First-principles data

We ran PBE0-D3(BJ) on the gas-phase reaction IrCp(CO)(OH2) → IrCp(OH2) + CO and found that its reactant Ir-C distance to the leaving group is 1.809 Å, its Wiberg-Mayer bond order to the leaving group (total) is 1.36, its relaxed force constant of the bond that breaks is 484 N/m, its QTAIM charge of the leaving ligand in the reactant is -0.33 e and its unrelaxed electronic dissociation energy is 332 kJ/mol.